DFT results

Mo7Ag [P4/mmm, #123], neutral molybdenum-site vacancy (V(Mo)) (site 3 of 3), supercell of 32 atoms, under molybdenum-rich conditions | SevenNet-0 (machine-learned potential) | E_form: 2.13 eV
MgCdHg6S8 [P-42m], neutral Cd-on-Hg antisite (site 1 of 3), 32-atom cell, from the pure elements | DFT (PBEsol) | E_form: -0.89 eV
Ca2CuN2 [I4/mmm, #139], neutral copper antisite on the calcium site (Cu(Ca)), vs. pure elements, 25 atoms/cell | HSE06 hybrid DFT (remark: doubtful: it includes the strain energy of another functional's geometry) | E_form: 3.71 eV
VWIr2 [P4/mmm, #123], neutral interstitial hydrogen (H(i)), vs. pure elements, 32 atoms/cell | optB88-vdW (remark: doubtful: it includes the strain energy of another functional's geometry) | E_form: 0.35 eV
TiTaW2 [P-3m1, #164], neutral tungsten-site vacancy (V(W)) (next to 4 Ti and 4 W), vs. pure elements, 36 atoms/cell | MS-PBEl (remark: doubtful: it includes the strain energy of another functional's geometry) | E_form: 3.78 eV
Au5Ag6Ga [C2/m], neutral Ag-on-Au antisite (next to 6 Ag, 4 Au and 2 Ga), 36-atom cell, from the pure elements | r2SCAN meta-GGA | E_form: 0.03 eV
Nb7Au [P4/mmm, #123], neutral interstitial boron (B(i)), supercell of 32 atoms, under gold-rich conditions | r2SCAN meta-GGA | E_form: 0.53 eV
PdNb2Se6 [C2/m, #12], neutral selenium-site vacancy (V(Se)) (site 1 of 3), vs. pure elements, 45 atoms/cell | r2SCAN+D3(BJ) | E_form: 2.67 eV
Ca3Mg2Au3 [P-31m, #162], neutral calcium-site vacancy (V(Ca)), vs. pure elements, 48 atoms/cell | PET-OMAD-S (machine-learned potential) | E_form: 2.02 eV
Ti10NiSnSb4 [C2], neutral Ti vacancy (6-fold site), 32-atom cell, from the pure elements | r2SCAN meta-GGA | E_form: 1.69 eV
Mg2CuTeO6 [P1, #1], neutral oxygen-site vacancy (V(O)) (site 6 of 6), vs. pure elements, 30 atoms/cell | HSE06 hybrid DFT (remark: doubtful: it includes the strain energy of another functional's geometry) | E_form: 3.36 eV
CdHg2Zn3S6 [P3m1], neutral Hg vacancy (site 1 of 2), 48-atom cell, from the pure elements | r2SCAN meta-GGA (remark: doubtful) | E_form: 2.21 eV
PtAgCu3 [I4mm, #107], neutral copper-site vacancy (V(Cu)) (next to 9 Cu and 4 Pt), vs. pure elements, 45 atoms/cell | r2SCAN meta-GGA | E_form: 1.09 eV
Cu6Zn6In [C2/m], neutral Zn vacancy (site 3 of 3), 26-atom cell, from the pure elements | DFT (PBEsol) (remark: doubtful) | E_form: 1.09 eV
Ga6NAs4Sb [Cm, #8], neutral arsenic-site vacancy (V(As)) (site 2 of 4), vs. pure elements, 36 atoms/cell | vdW-DF3-opt2 (remark: doubtful: it includes the strain energy of another functional's geometry) | E_form: 1.21 eV
RhBiS2 [R-3m, #166], neutral bismuth antisite on the sulfur site (Bi(S)), vs. pure elements, 28 atoms/cell | r2SCAN meta-GGA (remark: doubtful) | E_form: 2.29 eV
Au4In2Sb [P21/m, #11], neutral indium-site vacancy (V(In)) (8-fold site), vs. pure elements, 28 atoms/cell | DFT (PBEsol) | E_form: 1.24 eV
ordered Pb2SnSe2.5Te0.5 [P3m1, #156], neutral lead-site vacancy (V(Pb)) (site 2 of 4), vs. pure elements, 36 atoms/cell | SCAN (remark: doubtful: it includes the strain energy of another functional's geometry) | E_form: 1.52 eV
Y2AuZn7 [P-4m2, #115], neutral zinc antisite on the yttrium site (Zn(Y)), vs. pure elements, 30 atoms/cell | r2SCAN meta-GGA | E_form: 2.93 eV
PbSe [P-3m1, #164], neutral lead-site vacancy (V(Pb)), supercell of 36 atoms, under lead-rich conditions | DFT-LDA (remark: doubtful) | E_form: 1.47 eV
GaAl2PSb2 [Cm, #8], neutral antimony self-interstitial (Sb(i)), vs. pure elements, 30 atoms/cell | HSE06 hybrid DFT (remark: doubtful: it includes the strain energy of another functional's geometry) | E_form: 3.25 eV
Ba2AuN2 [P-1, #2], neutral nitrogen-site vacancy (V(N)), vs. pure elements, 30 atoms/cell | HSE06 hybrid DFT (remark: doubtful: it includes the strain energy of another functional's geometry) | E_form: 0.57 eV
La6GeAs3S2 [P-1], neutral As vacancy (site 1 of 2), 36-atom cell, from the pure elements | PET-OMat-S (machine-learned potential) | E_form: 3.36 eV
In7NP6 [Imm2, #44], neutral phosphorus-site vacancy (V(P)) (site 2 of 3), vs. pure elements, 28 atoms/cell | mBEEF (remark: doubtful: it includes the strain energy of another functional's geometry) | E_form: 2.48 eV
ZrRhNiIn [F-43m, #216], neutral zirconium-site vacancy (V(Zr)), vs. pure elements, 32 atoms/cell | optB88-vdW (remark: doubtful: it includes the strain energy of another functional's geometry) | E_form: 3.02 eV
Sc2HfIn3 [P4/mmm, #123], neutral hafnium antisite on the indium site (Hf(In)) (next to 4 Hf, 4 In and 4 Sc), vs. pure elements, 24 atoms/cell | SevenNet-l3i5 (machine-learned potential) | E_form: 0.70 eV
Sr2Zn3Al4Si [P-4m2, #115], neutral zinc self-interstitial (Zn(i)), vs. pure elements, 30 atoms/cell | PET-OMat-S (machine-learned potential) | E_form: 1.94 eV
Y3Sc5N8 [C2/m], neutral Sc interstitial, 32-atom cell, from the pure elements | DFT (PBEsol) | E_form: 4.96 eV
RbAsO2 [Pbcm, #57], neutral rubidium-site vacancy (V(Rb)), vs. pure elements, 32 atoms/cell | r2SCAN meta-GGA | E_form: 4.45 eV
Pd6Au5In [Immm, #71], neutral indium antisite on the palladium site (In(Pd)) (next to 6 Au, 2 In and 4 Pd), vs. pure elements, 36 atoms/cell | DFT (PBEsol) | E_form: -0.53 eV
Ca2InBi5 [I4/mmm], neutral Bi vacancy (next to 8 Bi and 4 Ca), 32-atom cell, from the pure elements | HSE06 hybrid DFT (remark: doubtful: it includes the strain energy of another functional's geometry) | E_form: 0.19 eV
Mg2Pd3Cu3 [Pmmm], neutral Cu vacancy (next to 4 Cu, 4 Mg and 4 Pd), 32-atom cell, from the pure elements | DFT (PBEsol) | E_form: 1.05 eV